Calculated properties

Within PBEsol ΔSCF on r²SCAN+rVV10 geometries, a surface Ti atom (bonded to 5 O, and to O of the adsorbate; 1.5 Å below the adsorbate-free surface's top heavy atom) beside the adsorbed product of the step O-TiCl3* + H2O → O-TiCl2(OH)* + HCl (earlier: TiCl4 binds at O-H and loses Cl as HCl) on hydroxylated anatase TiO2(001), with 4.7 terminal OH per nm² (coverage 0.78 per nm²) (remark: its lab check passed, but had no case like this; the real surface's full reconstruction is left out; its calibration, in a metal, may not carry over; the product may have lower forms; less sure for a transition metal in a compound) is found to have a core-level Ti 2p3/2 binding energy (from the vacuum level of the adsorbate-free surface, calibrated to one measured line) of 463.09 eV.

A surface Ti atom (bonded to 8 Si, and to Cl and Ta of the adsorbate; level with the adsorbate-free surface's top heavy atom; one of 2 alike) beside intact adsorbed TaCl5 on bare C54-TiSi2(001) (coverage 0.64 per nm²) was studied in RPBE ΔSCF on r²SCAN+rVV10 geometries (remark: its lab check passed, but had no case like this; the thin slab distorts; the surface is metastable, as it has a lower form; its calibration, in a metal, may not carry over; at best metastable, as a reacted form is lower), where its core-level Ti 2p3/2 binding energy (from the Fermi level, calibrated to one measured line) equals 453.96 eV.